First-principles data

Compound  Symmetry  Method  Index of refraction for b-polarized light (589 nm)  Refractive index na at 589 nm  nc(589 nm)
Ba3Pb(SO4)4  Pm  r2SCAN shifted to the HSE06 gap + SOC  1.74  1.74  1.76